DFT results

formula	case	functional	remark	initial-state part of the C 1s shift (relative to C bonded to 3 H and C in gaseous BuNH2, after adding the adsorbate-free surface's work function) [eV]
Ru(0001) surface with a monolayer of hydrogen adsorbed at fcc hollow sites	C atom (bonded to 3 H and C) of intact adsorbed BuNH2, coverage 0.99 per nm²	r2SCAN ΔSCF on r2SCAN+rVV10 geometries	not checked against measurements	0.84